Simulation summary

Q: What does PBEsol ΔSCF on r2SCAN+rVV10 geometries give for a C atom (in C4H10AlO; bonded to 3 H and C; one of 2 alike) of the adsorbed product of the step AlMe2(OiPr) → AlMe(OiPr)* + Me* on bare Al(111) (coverage 0.91 per nm²) (remark: not checked against measurements; the product may have lower forms; the hole is probably overscreened in this small cell)?
A: The core-level C 1s binding-energy shift (relative to C bonded to 3 H and C in gaseous AlMe2(OiPr), after adding the adsorbate-free surface's work function) is -0.77 eV.

Task: estimate the PBE0-D3(BJ)//ωB97X-D3(BJ) result for the reactant complex of the gas-phase abstraction Rh(EtCp)(CO)2 + NH2 → Rh(cyclo[C(CHCH3)CHCHCHCH])(CO)2 + NH3 (2S+1 = 2) (remark: not checked against measurements).
Answer: H − H(separated reactants) at 298 K -15.2 kJ mol⁻¹

Q: What does r2SCAN+rVV10//rev-vdW-DF2 give for CH₃CH(CH₃)NCCH₃/NiAl(100) (Al-terminated) (remark: the same calculation in rev-vdW-DF2 missed its lab check)?
A: The formation energy relative to CH₄(g), NH₃(g) and H₂(g) is 3.02 eV.

Q: What does r2SCAN+rVV10 give for a free-standing (010) film of 10 cation layers cut from β (C2/m) Ga2O3 (indexed on a 12.2 × 3.0 × 5.8 Å cell, with 3 × (O added as a peroxide) on each face per 69 Å² cell) (remark: not checked against measurements)?
A: The deviation of the cation interplanar spacing d_1,2 from its bulk value (planes indexed from the surface, averaged over the two film surfaces) is 3.3 %, the deviation of the cation interplanar spacing d_2,3 from its bulk value (planes indexed from the surface, averaged over the two film surfaces) is -0.5 %, the deviation of the cation interplanar spacing d_3,4 from its bulk value (planes indexed from the surface, averaged over the two film surfaces) is 0.9 %, the deviation of the cation interplanar spacing d_4,5 from its bulk value (planes indexed from the surface, averaged over the two film surfaces) is -0.1 % and the deviation of the cation interplanar spacing d_5,6 from its bulk value (planes indexed from the surface, averaged over the two film surfaces) is 0.0 %.

Q: What does ωB97M-V/SMD//B3LYP-D4 give for the first intermediate in the aqueous cleavage of the Si-O bond of SiF3-OGa(OH)2(H2O) (a cluster model of a silicate of Ga) by HF with H3O⁺ (3 further explicit waters, etchant at 1 mol/L, its parts already together, associative path; at this point: adduct)?
A: The Wiberg bond order between the central Si and the leaving O is 0.80, the IAO-derived charge of the silicon center is 2.02 e and the IAO charge on the leaving O is -1.03 e.

Task: estimate the r2SCAN result for a Ga atom (bonded to 4 O; 3.56 Å from the defect) at interstitial H (charge +1; as a hydroxyl; nearest metals Ga at 2.4 Å, Ga at 2.4 Å, Ga at 2.6 Å, Zn at 2.7 Å and Zn at 3.1 Å) in amorphous oxide of Ga and Zn in the atomic ratio 5:1 (remark: not checked against measurements; a learned potential made the glass; without the cell's charged background, about 0.2 eV higher per unit of positive charge; with the core hole its sign may differ).
Answer: ΔE_B(Ga 1s, initial state) with respect to the pristine-film Ga average 0.50 eV and initial-state contribution to the Ga 1s binding energy shift, referenced to the same atom with no defect present -0.02 eV

Task: estimate the optB86b-vdW on r2SCAN geometries result for Y impurity in niobium (Im-3m) (remark: the same calculation in r2SCAN missed its lab check on differences between solutes).
Answer: Q_vac (equilibrium, from the most stable site) 2.79 eV

Q: What does r2SCAN+rVV10 give for an unsaturated bond on a Ga atom bonded to three N atoms, close to the interface of HfO₂ on GaN(0001) (0.7 Å into the GaN from interface 1, the Ga face, (0001), of GaN against HfO2, total charge 0, reaction: Ga-H + H′2 → Ga-H′ + HH′) (remark: one path at one site in one model; not checked against measurements)?
A: The activation barrier in the forward direction is 1.52 eV, the reverse barrier is 1.52 eV and the energy of the final state relative to the initial state is 0.00 eV.